Q: What does HSE give for a gold dopant on a titanium site in hexagonal TiS (space group P6_3/mmc) (site fraction 1/18) (remark: doubtful: it includes the strain energy of another functional's geometry)?
A: The ΔE_sub is 4.50 eV.

Task: estimate the GGA-PBEsol result for hexagonal ScTiIr (space group P-62m).
Answer: electronic density of states near the Fermi level (within about 0.2 eV) 1.213 states/eV per atom, polycrystalline shear modulus in the Voigt-Reuss-Hill approximation 32.38 GPa, Young's modulus (Voigt–Reuss–Hill average) 90.36 GPa, second-order elastic constant C11 189.7 GPa, second-order elastic constant C12 137.7 GPa and second-order elastic constant C13 113.3 GPa

Q: What does N12 give for a magnesium dopant on a sodium site (site 1 of 2) in monoclinic Na2InRhO4 (space group P2/m) (site fraction 1/8)?
A: The total spin magnetic moment of the cell is 1 μB and the maximum site-projected spin moment is 0.726 μB.

Q: What does mBEEF give for the (010) surface of triclinic AuGaTe3 (space group P-1) (19.2-Å-thick slab) (remark: doubtful: the gap is so narrow that the bands may be crossed or inverted)?
A: The calculated Eg is 0.14 eV.

Q: What does r²SCAN give for orthorhombic ordered KNi2Te1.5Se0.5 (space group Amm2)?
A: The mean bond length at the Se site for 4-fold coordination is 2.366 Å.

Q: What does r²SCAN give for Cd4ZnSe2S2Te (space group C2)?
A: The electron effective mass is 0.11 m₀.

Task: estimate the HSE result for cubic LiNbCoAl (space group F-43m).
Answer: average volume per atom 12.7 Å3/atom

Q: What does r²SCAN give for a neutral zinc-site vacancy (next to 4 Ni and 8 Zn) in tetragonal NiAuZn6 (space group P4/mmm) (32-atom supercell, elemental reference states)?
A: The E_f is 0.51 eV.